Computed values

r²SCAN+U+rVV10 gives CsMoTcO7(010) surface (space group No. 28) a surface energy of 0.11 J/m2.
r²SCAN+rVV10 predicts that K4PbF6 (space group No. 167) has a density of 3.85 g/cm³, an energy above competing phases of 61 meV/atom and a cohesive energy of 3.90 eV/atom.
HSE predicts that SrCaNF (space group No. 59) has a computed least direct gap of 2.60 eV, a computed band gap with spin-orbit coupling of 2.57 eV, a density of 3.64 g/cm³ and an energy above competing phases of 3 meV/atom.
a hydrogen-like model (on r²SCAN's band mass) predicts that In(Cd) in LiCu2Cd4Ga3Se10 (space group No. 5) (remark: a hydrogen-like estimate) has a dopant donor level below the conduction-band bottom of 0.02 eV and a defect's deepest level, from the nearer band edge of 0.02 eV.
r²SCAN+rVV10 gives Ca4PrTb3Al4Te16(100) surface (space group No. 2) a surface energy of 0.49 J/m2.
r²SCAN predicts that NaSrTaSiO6 (space group F-43m) has an electronic permittivity by r2SCAN of 4.05.
G0W0 with spin-orbit coupling predicts that CaBi2O4 (space group No. 12) has a computed band gap of 3.17 eV.
r²SCAN+rVV10 predicts that Cd2TeSe (space group No. 160) has a bulk modulus of 47 GPa.
r²SCAN+rVV10 gives NiPtBi2 (space group P-3m1) a shear modulus of 38 GPa and a Young's modulus of 102 GPa.
HSE predicts that Lu3ScO6 (space group R-3) has a computed band gap of 5.92 eV.
r²SCAN+U predicts that MnFeSnSb2(PO4)6 (space group No. 1) has a formation energy of -2.20 eV/atom.
r²SCAN predicts that LaAc2GaN3 (space group No. 166) has a surface energy of the lowest termination of the easiest face of 0.46 J/m² and a work function of the lowest termination of the easiest face of 1.56 eV.
r²SCAN gives K3Gd3O5NH (space group No. 36) a bulk modulus of 80 GPa.
r²SCAN gives KTl3UO5 (space group No. 8) a shear modulus of 18 GPa and a Young's modulus of 46 GPa.
r²SCANh predicts that Cu16TcB15S32 (space group No. 81) has a volume of 14.3 Å³/atom.
r²SCAN, harmonic gives KSr5Mn6O18 (space group No. 193) a lowest optical phonon at Γ (negative if imaginary) by r2SCAN of 27 cm⁻¹, a highest phonon at Γ without the LO shift by r2SCAN of 715 cm⁻¹, a lowest phonon among the waves that double the cell (negative if imaginary) by r2SCAN of 43 cm⁻¹, a most imaginary phonon (negative, or 0 if there is none) by r2SCAN of 0 cm⁻¹, a top of the phonon spectrum by r2SCAN of 715 cm⁻¹ and a mean phonon frequency by r2SCAN of 340 cm⁻¹.
r²SCAN predicts that Al3TaO7(-241) surface (space group No. 2) has a surface energy of 0.94 J/m2.
r²SCAN gives Li2NpGe2 (space group I4/mmm) a volume of 19.0 Å³/atom.
r²SCAN+rVV10 gives Tl3MgCdTa3O14 (space group No. 166) a bulk modulus of 150 GPa.
r²SCAN gives Tl2TeO3 (space group No. 2) a formation energy of -0.98 eV/atom.
r²SCAN+rVV10 predicts that RuBi2(101) surface (space group No. 58) has a work function of 4.46 eV.
r²SCAN+rVV10 gives Rh4Zn2SnGe (space group No. 123) a volume of 14.1 Å³/atom.
r²SCAN gives KCuPtS3 (space group No. 162) a bulk modulus of 59 GPa.
r²SCAN predicts that SmPd2Pb (space group No. 194) has a volume of 21.4 Å³/atom.
r²SCAN+rVV10 gives Ag2CdGeS4 (space group No. 7) a density of 4.84 g/cm³, an energy above competing phases of -11 meV/atom and a cohesive energy of 3.44 eV/atom. In the lab, Ag2CdGeS4 (orthorhombic) shows a density of 4.8334 g/cm³ (calculated from X-ray cell).
r²SCAN gives LiY7Si8 (space group Pmmn) (face: (0 0 1)) a surface energy of the lowest termination of (001) of 0.37 J/m² and a work function of the lowest termination of (001) of 3.50 eV.
r²SCAN+rVV10 predicts that Sn2O3 (space group No. 29) has a magnetic moment of 0.00 μB/atom.
HSE predicts that KGd(CO3)2 (space group No. 26) has a computed band gap of 5.53 eV.
HSE gives SrCa3GeSi (space group No. 11) a volume of 29.3 Å³/atom.
r²SCAN predicts that FeB (space group No. 56) has a shear modulus of 67 GPa and a Young's modulus of 184 GPa. Experiment gives FeB (Pnma) a Young's modulus of 343 GPa (298 K).
r²SCAN gives Mn3PdGe4 (space group R3) a volume of 14.8 Å³/atom.
HSEsol predicts that Ag15Cd8Ge8BSe32 (space group No. 1) has a magnetic moment of 0.00 μB/atom.